Simulation summary

When a full inhibitor layer of diethyl disulfide (bound by Et2S2 → 2 C2H5S*) on clean Mo(110) (1.54 nm² cell, 2.6 molecules per nm²) is calculated with r²SCAN+rVV10, the diameter of the widest opening once the most weakly held molecule is removed is 3.9 Å, the fraction of the surface covered by the molecules' van der Waals spheres is 0.94, the diameter of the widest opening is 0.7 Å and the mean height of the molecules' top atoms above the surface is 5.1 Å.
We ran r²SCAN+rVV10 on a full inhibitor layer of phenol (bound by phenol → C6H5O* + ½ H2) on clean Cu(111) (1.48 nm² cell, 4.7 molecules per nm²) (remark: the full layer is bonded otherwise than a lone molecule) and found that its diameter of the widest opening once the most weakly held molecule is removed is 2.6 Å, its fraction of the surface covered by the molecules' van der Waals spheres is 0.94, its diameter of the widest opening is 1.5 Å and its mean height of the molecules' top atoms above the surface is 6.6 Å.
When a full inhibitor layer of trimethoxy(propyl)silane (bound by Si(nPr)(OMe)3 → SiC6H15O3* + ½ H2) on clean Pt(111) (1.67 nm² cell, 1.8 molecules per nm²) is calculated with r²SCAN+rVV10, the diameter of the widest opening once the most weakly held molecule is removed is 5.9 Å, the fraction of the surface covered by the molecules' van der Waals spheres is 0.89, the diameter of the widest opening is 1.7 Å and the mean height of the molecules' top atoms above the surface is 6.5 Å.
When a full inhibitor layer of hexafluoroacetylacetone (enol) (bound by Hhfac + NH2* → C5HO2F6* + NH3) on amorphous Si3N4 surface with 4.3 NH2 nm⁻² and 4.3 NH nm⁻² (1.16 nm² cell, 1.7 molecules per nm²) is calculated with r²SCAN+rVV10 (remark: one patch of a glass that a learned potential made; the slab has a lower form), the diameter of the widest opening once the most weakly held molecule is removed is 6.9 Å, the fraction of the surface covered by the molecules' van der Waals spheres is 0.69, the diameter of the widest opening is 2.4 Å and the mean height of the molecules' top atoms above the surface is 3.5 Å.
When a full inhibitor layer of methanesulfonic acid (bound by MeSO3H + OH* → CH3SO3* + H2O) on amorphous HfO2 with 6.7 OH/nm² (1.19 nm² cell, 4.2 molecules per nm²) is calculated with r²SCAN+rVV10 (remark: one patch of a glass that a learned potential made), the diameter of the widest opening once the most weakly held molecule is removed is 3.2 Å, the fraction of the surface covered by the molecules' van der Waals spheres is 0.82, the diameter of the widest opening is 2.7 Å and the mean height of the molecules' top atoms above the surface is 2.7 Å.
When a full inhibitor layer of (dimethylamino)dimethyl(3,3,3-trifluoropropyl)silane (bound by SiMe2(C2H4CF3)(NMe2) + H* → SiC5H10F3* + C2H7N) on amorphous Al2O3 with 7.2 OH/nm² (1.11 nm² cell, 1.8 molecules per nm²) is calculated with r²SCAN+rVV10 (remark: one patch of a glass that a learned potential made; the slab has a lower form), the diameter of the widest opening once the most weakly held molecule is removed is 6.3 Å, the fraction of the surface covered by the molecules' van der Waals spheres is 0.83, the diameter of the widest opening is 1.8 Å and the mean height of the molecules' top atoms above the surface is 3.9 Å.
We ran r²SCAN+rVV10 on a full inhibitor layer of 1-hexyne (bound by BuCCH → C6H9* + ½ H2) on pristine (100) surface of TiN (1.78 nm² cell, 5.6 molecules per nm²) (remark: its electronic state is in doubt; the full layer is unfavourable at 200 °C and 100 Pa) and found that its diameter of the widest opening once the most weakly held molecule is removed is 0.3 Å, its fraction of the surface covered by the molecules' van der Waals spheres is 1, its diameter of the widest opening is 0.0 Å and its mean height of the molecules' top atoms above the surface is 8.6 Å.